1. vacancy-compensated Pb-doped Pca2₁ ZrO₂, Pb on 3.12% of cation sites and vacancies on 1.56% of O sites, zero pressure, single Zr₃₁PbO₆₃ SQS realization, uniform (no nucleation or domain walls) switching via Pbcm with through-plane O displacement past the cations: r2SCAN+rVV10 (remark: this method missed its lab check; real films switch at far lower fields) homogeneous-switching coercive field from the path's steepest slope, forward 13.2 MV/cm, backward intrinsic coercive field (maximum-slope estimate from the switching path) 13.2 MV/cm
2. Pca2₁ ZrO₂ with 6.25% Al on cation sites and 3.12% F on anion sites, stress-free boundary conditions, one quasirandom Zr₃₀Al₂O₆₂F₂ simulation cell, whole-cell polarization switching that swaps polar and spacer layers: DFT-LDA (remark: the same calculation in r2SCAN+rVV10 missed its lab check; real films switch at far lower fields) homogeneous-switching coercive field from the path's steepest slope, forward 8.3 MV/cm, backward intrinsic coercive field (maximum-slope estimate from the switching path) 4.2 MV/cm
3. Pca2_1 ZrO₂:Ge with 6.25% Ge on the cation sublattice and 1.56% uncompensated O vacancies on the O sublattice, zero pressure, single Zr₃₀Ge₂O₆₃ SQS realization, uniform (no nucleation or domain walls) switching via Pbcm with through-plane O displacement past the cations: r2SCAN+rVV10 (remark: this method missed its lab check; real films switch at far lower fields) homogeneous-switching coercive field from the path's steepest slope, forward 14.2 MV/cm, backward intrinsic coercive field (maximum-slope estimate from the switching path) 14.4 MV/cm
4. polar orthorhombic (Pca21) Hf0.5Zr0.5O2 with Ta on 3.12% of the cation sites and N on 1.56% of the anion sites, stress-free, one quasi-random Zr16Hf15TaO63N cell, uniform polarization reversal with the polar and spacer layers swapping roles: DFT (PBEsol) (remark: the same calculation in r2SCAN+rVV10 missed its lab check; another path to the same state is lower; real films switch at far lower fields) homogeneous-switching coercive field from the path's steepest slope, forward 15.6 MV/cm, backward intrinsic coercive field (maximum-slope estimate from the switching path) 15.0 MV/cm
5. Pca2₁ ZrO₂ with Sc on 6.25% and Nb on 6.25% of the cation sites, zero pressure, single Zr₂₈Sc₂Nb₂O₆₄ SQS realization, uniform (no nucleation or domain walls) switching via Pbcm with through-plane O displacement past the cations: r2SCAN+rVV10 (remark: this method missed its lab check; real films switch at far lower fields) homogeneous-switching coercive field from the path's steepest slope, forward 13.5 MV/cm, backward intrinsic coercive field (maximum-slope estimate from the switching path) 13.4 MV/cm
6. HfO₂ in the polar orthorhombic Pca2_1 phase, (001) film, -1% biaxial strain, homogeneous switching with exchange of the polar and spacer layers: r2SCAN meta-GGA (remark: the same calculation in r2SCAN+rVV10 missed its lab check; real films switch at far lower fields) homogeneous-switching coercive field from the path's steepest slope, forward 20.3 MV/cm, backward intrinsic coercive field (maximum-slope estimate from the switching path) 20.3 MV/cm
7. Pca2₁ ZrO₂ with 3.12% Gd on cation sites and 1.56% F on anion sites, no applied stress, one quasirandom Zr₃₁GdO₆₃F supercell, single-domain homogeneous reversal by way of the T phase (P4_2/nmc): r2SCAN+rVV10 (remark: this method missed its lab check; real films switch at far lower fields) homogeneous-switching coercive field from the path's steepest slope, forward 10.2 MV/cm, backward intrinsic coercive field (maximum-slope estimate from the switching path) 10.2 MV/cm
8. polar orthorhombic (Pca21) HfO2 with Ti on 12.5% of the cation sites, stress-free, one quasi-random Hf28Ti4O64 cell, uniform polarization reversal with the polar and spacer layers swapping roles: DFT (PBEsol) (remark: the same calculation in r2SCAN+rVV10 missed its lab check; real films switch at far lower fields) homogeneous-switching coercive field from the path's steepest slope, forward 11.7 MV/cm, backward intrinsic coercive field (maximum-slope estimate from the switching path) 12.8 MV/cm
9. Ga-doped wurtzite Al₀.₇₅Sc₀.₂₅N with Ga on 16.7% of cation sites, cell relaxed to zero stress, single Al₂₈Sc₁₂Ga₈N₄₈ SQS, all units switched together via the layered hexagonal phase: DFT (PBEsol) (remark: the same calculation in r2SCAN+rVV10 missed its lab check; real films switch at far lower fields) homogeneous-switching coercive field from the path's steepest slope, forward 17.2 MV/cm, backward intrinsic coercive field (maximum-slope estimate from the switching path) 16.9 MV/cm
10. vacancy-compensated Mg-doped Pca2₁ ZrO₂, Mg on 3.12% of cation sites and vacancies on 1.56% of O sites, (111) thin film, in-plane biaxial strain +1%, one Zr₃₁MgO₆₃ quasirandom supercell, homogeneous ferroelectric switching with the path passing through the tetragonal polymorph: DFT (PBEsol) (remark: the same calculation in r2SCAN+rVV10 missed its lab check; real films switch at far lower fields) homogeneous-switching coercive field from the path's steepest slope, forward 8.0 MV/cm, backward intrinsic coercive field (maximum-slope estimate from the switching path) 6.1 MV/cm
11. polar orthorhombic Hf₀.₅Zr₀.₅O₂ with Ce substituting for 6.25% of the cations, +1% biaxially strained (001) film, disorder represented by a single Hf₁₅Zr₁₅Ce₂O₆₄ SQS, concerted polarization flip via Pbcm as the oxygens pass between cations from one side of their plane to the other: DFT-LDA (remark: the same calculation in r2SCAN+rVV10 missed its lab check; real films switch at far lower fields) homogeneous-switching coercive field from the path's steepest slope, forward 15.2 MV/cm, backward intrinsic coercive field (maximum-slope estimate from the switching path) 15.2 MV/cm
12. Er-doped wurtzite AlN with Er on 41.7% of cation sites, cell relaxed to zero stress, single Al₂₈Er₂₀N₄₈ SQS, all units switched together via the layered hexagonal phase: r2SCAN meta-GGA (remark: the same calculation in r2SCAN+rVV10 missed its lab check; real films switch at far lower fields) homogeneous-switching coercive field from the path's steepest slope, forward 16.2 MV/cm, backward intrinsic coercive field (maximum-slope estimate from the switching path) 18.9 MV/cm
13. vacancy-compensated Gd-doped Pca2₁ ZrO₂, Gd on 6.25% of cation sites and vacancies on 1.56% of O sites, +2% biaxially strained (001) film, disorder represented by a single Zr₃₀Gd₂O₆₃ SQS, concerted polarization flip via Pbcm as the oxygens pass between cations from one side of their plane to the other: r2SCAN meta-GGA (remark: the same calculation in r2SCAN+rVV10 missed its lab check; real films switch at far lower fields) homogeneous-switching coercive field from the path's steepest slope, forward 16.1 MV/cm, backward intrinsic coercive field (maximum-slope estimate from the switching path) 14.9 MV/cm
14. polar orthorhombic (Pca21) Hf0.5Zr0.5O2 with La on 6.25% of the cation sites and compensating vacancies on 1.56% of the O sites, (111) film at +1% biaxial strain, one quasi-random Hf15Zr15La2O63 cell, uniform polarization reversal with oxygen crossing the cation planes, through Pbcm: r2SCAN+rVV10 (remark: this method missed its lab check; real films switch at far lower fields) homogeneous-switching coercive field from the path's steepest slope, forward 17.4 MV/cm, backward intrinsic coercive field (maximum-slope estimate from the switching path) 16.0 MV/cm
15. Pca2₁ Hf₀.₅Zr₀.₅O₂ with Gd on 12.5% and Nb on 12.5% of the cation sites, zero pressure, single Hf₁₂Zr₁₂Gd₄Nb₄O₆₄ SQS realization, uniform (no nucleation or domain walls) switching via Pbcm with through-plane O displacement past the cations: r2SCAN meta-GGA (remark: the same calculation in r2SCAN+rVV10 missed its lab check; real films switch at far lower fields) homogeneous-switching coercive field from the path's steepest slope, forward 14.7 MV/cm, backward intrinsic coercive field (maximum-slope estimate from the switching path) 14.9 MV/cm
16. polar orthorhombic (Pca21) ZrO2 with Ge on 6.25% of the cation sites, (111) film at +2% biaxial strain, one quasi-random Zr30Ge2O64 cell, uniform polarization reversal with oxygen crossing the cation planes, through Pbcm: r2SCAN meta-GGA (remark: the same calculation in r2SCAN+rVV10 missed its lab check; the polar phase is strongly distorted; real films switch at far lower fields) homogeneous-switching coercive field from the path's steepest slope, forward 18.8 MV/cm, backward intrinsic coercive field (maximum-slope estimate from the switching path) 17.2 MV/cm
17. polar orthorhombic (Pca21) Hf0.5Zr0.5O2 with Ge on 6.25% of the cation sites, (111) film at +2% biaxial strain, one quasi-random Hf15Zr15Ge2O64 cell, uniform polarization reversal through the tetragonal structure: r2SCAN+rVV10 (remark: this method missed its lab check; the tetragonal structure is distorted; real films switch at far lower fields) homogeneous-switching coercive field from the path's steepest slope, forward 10.8 MV/cm, backward intrinsic coercive field (maximum-slope estimate from the switching path) 6.0 MV/cm
18. vacancy-compensated Y-doped Pca2₁ ZrO₂, Y on 6.25% of cation sites and vacancies on 1.56% of O sites, zero pressure, single Zr₃₀Y₂O₆₃ SQS realization, uniform (no nucleation or domain walls) switching via Pbcm with through-plane O displacement past the cations: r2SCAN meta-GGA (remark: the same calculation in r2SCAN+rVV10 missed its lab check; real films switch at far lower fields) homogeneous-switching coercive field from the path's steepest slope, forward 15.9 MV/cm, backward intrinsic coercive field (maximum-slope estimate from the switching path) 15.1 MV/cm
19. polar orthorhombic HfO₂ with Zr substituting for 50% of the cations, zero pressure, single Hf₁₆Zr₁₆O₆₄ SQS realization, uniform (no nucleation or domain walls) switching via Pbcm with through-plane O displacement past the cations: r2SCAN meta-GGA (remark: the same calculation in r2SCAN+rVV10 missed its lab check; real films switch at far lower fields) homogeneous-switching coercive field from the path's steepest slope, forward 16.5 MV/cm, backward intrinsic coercive field (maximum-slope estimate from the switching path) 16.5 MV/cm
20. Lu-doped wurtzite GaN with Lu on 50% of cation sites, cell relaxed to zero stress, single Ga₂₄Lu₂₄N₄₈ SQS, all units switched together via the layered hexagonal phase: r2SCAN meta-GGA (remark: the same calculation in r2SCAN+rVV10 missed its lab check; real films switch at far lower fields) homogeneous-switching coercive field from the path's steepest slope, forward 12.5 MV/cm, backward intrinsic coercive field (maximum-slope estimate from the switching path) 12.5 MV/cm
21. vacancy-compensated Dy-doped Pca2₁ HfO₂, Dy on 12.5% of cation sites and vacancies on 3.12% of O sites, stress-free boundary conditions, one quasirandom Hf₂₈Dy₄O₆₂ simulation cell, whole-cell polarization switching that swaps polar and spacer layers: DFT-LDA (remark: the same calculation in r2SCAN+rVV10 missed its lab check; real films switch at far lower fields) homogeneous-switching coercive field from the path's steepest slope, forward 8.2 MV/cm, backward intrinsic coercive field (maximum-slope estimate from the switching path) 3.0 MV/cm
22. polar orthorhombic (Pca21) ZrO2 with Ce on 6.25% of the cation sites, (001) film at 0% biaxial strain, one quasi-random Zr30Ce2O64 cell, uniform polarization reversal with oxygen crossing the cation planes, through Pbcm: r2SCAN+rVV10 (remark: this method missed its lab check; real films switch at far lower fields) homogeneous-switching coercive field from the path's steepest slope, forward 13.4 MV/cm, backward intrinsic coercive field (maximum-slope estimate from the switching path) 13.4 MV/cm
23. Y,Ce-codoped polar orthorhombic (Pca2_1) HfO₂ with Y on 12.5% and Ce on 6.25% of the cation sites and compensating vacancies on 3.12% of the O sites, zero pressure, single Hf₂₆Y₄Ce₂O₆₂ SQS realization, uniform (no nucleation or domain walls) switching via Pbcm with through-plane O displacement past the cations: r2SCAN+rVV10 (remark: this method missed its lab check; the polar phase is strongly distorted; real films switch at far lower fields) homogeneous-switching coercive field from the path's steepest slope, forward 28.2 MV/cm, backward intrinsic coercive field (maximum-slope estimate from the switching path) 25.9 MV/cm
24. La,Al-codoped polar orthorhombic (Pca2_1) HfO₂ with La on 3.12% and Al on 3.12% of the cation sites and compensating vacancies on 1.56% of the O sites, no applied stress, one quasirandom Hf₃₀LaAlO₆₃ supercell, single-domain homogeneous reversal by way of the T phase (P4_2/nmc): r2SCAN meta-GGA (remark: the same calculation in r2SCAN+rVV10 missed its lab check; the tetragonal structure is distorted; real films switch at far lower fields) homogeneous-switching coercive field from the path's steepest slope, forward 13.2 MV/cm, backward intrinsic coercive field (maximum-slope estimate from the switching path) 8.9 MV/cm
25. polar orthorhombic (Pca21) Hf0.5Zr0.5O2 with La on 6.25% of the cation sites and F on 3.12% of the anion sites, stress-free, one quasi-random Hf15Zr15La2O62F2 cell, uniform polarization reversal through the tetragonal structure: r2SCAN meta-GGA (remark: the same calculation in r2SCAN+rVV10 missed its lab check; real films switch at far lower fields) homogeneous-switching coercive field from the path's steepest slope, forward 11.5 MV/cm, backward intrinsic coercive field (maximum-slope estimate from the switching path) 10.5 MV/cm
26. Ca and Ti co-doped wurtzite GaN (12.5% and 12.5% of cation sites, respectively), cell relaxed to zero stress, single Ga₃₆Ca₆Ti₆N₄₈ SQS, all units switched together via the layered hexagonal phase: DFT-LDA (remark: the same calculation in r2SCAN+rVV10 missed its lab check; real films switch at far lower fields) homogeneous-switching coercive field from the path's steepest slope, forward 27.3 MV/cm, backward intrinsic coercive field (maximum-slope estimate from the switching path) 27.2 MV/cm
27. Pca2₁ Hf₀.₅Zr₀.₅O₂ with Y on 12.5% and Ta on 12.5% of the cation sites, zero pressure, single Hf₁₂Zr₁₂Y₄Ta₄O₆₄ SQS realization, uniform (no nucleation or domain walls) switching via Pbcm with through-plane O displacement past the cations: DFT-LDA (remark: the same calculation in r2SCAN+rVV10 missed its lab check; real films switch at far lower fields) homogeneous-switching coercive field from the path's steepest slope, forward 16.6 MV/cm, backward intrinsic coercive field (maximum-slope estimate from the switching path) 17.8 MV/cm
28. polar orthorhombic Hf₀.₅Zr₀.₅O₂ with Ce substituting for 18.8% of the cations, stress-free boundary conditions, one quasirandom Hf₁₃Zr₁₃Ce₆O₆₄ simulation cell, whole-cell polarization switching that swaps polar and spacer layers: DFT (PBEsol) (remark: the same calculation in r2SCAN+rVV10 missed its lab check; real films switch at far lower fields) homogeneous-switching coercive field from the path's steepest slope, forward 6.1 MV/cm, backward intrinsic coercive field (maximum-slope estimate from the switching path) 6.5 MV/cm
29. polar orthorhombic (Pca21) Hf0.5Zr0.5O2 with S on 3.12% of the anion sites, no applied stress, one quasirandom Hf₁₆Zr₁₆O₆₂S₂ supercell, single-domain homogeneous reversal by way of the T phase (P4_2/nmc): r2SCAN+rVV10 (remark: this method missed its lab check; the tetragonal structure is distorted; real films switch at far lower fields) homogeneous-switching coercive field from the path's steepest slope, forward 16.1 MV/cm, backward intrinsic coercive field (maximum-slope estimate from the switching path) 17.1 MV/cm
30. Pca2₁ ZrO₂ with Ga on 6.25% and Nb on 6.25% of the cation sites, zero pressure, single Zr₂₈Ga₂Nb₂O₆₄ SQS realization, uniform (no nucleation or domain walls) switching via Pbcm with through-plane O displacement past the cations: r2SCAN meta-GGA (remark: the same calculation in r2SCAN+rVV10 missed its lab check; real films switch at far lower fields) homogeneous-switching coercive field from the path's steepest slope, forward 13.7 MV/cm, backward intrinsic coercive field (maximum-slope estimate from the switching path) 13.1 MV/cm
31. substoichiometric polar Pca2_1 Hf₀.₇₅Zr₀.₂₅O₂ with uncompensated oxygen vacancies occupying 4.69% of the O sublattice, zero pressure, single Hf₂₄Zr₈O₆₁ SQS realization, uniform (no nucleation or domain walls) switching via Pbcm with through-plane O displacement past the cations: DFT-LDA (remark: the same calculation in r2SCAN+rVV10 missed its lab check; real films switch at far lower fields) homogeneous-switching coercive field from the path's steepest slope, forward 14.9 MV/cm, backward intrinsic coercive field (maximum-slope estimate from the switching path) 13.7 MV/cm
32. Hf₀.₅Zr₀.₅O₂ in the polar orthorhombic Pca2_1 phase, -3% biaxially strained (111) film, disorder represented by a single Hf₁₆Zr₁₆O₆₄ SQS, concerted polarization flip via Pbcm as the oxygens pass between cations from one side of their plane to the other: DFT (PBEsol) (remark: the same calculation in r2SCAN+rVV10 missed its lab check; real films switch at far lower fields) homogeneous-switching coercive field from the path's steepest slope, forward 17.6 MV/cm, backward intrinsic coercive field (maximum-slope estimate from the switching path) 16.0 MV/cm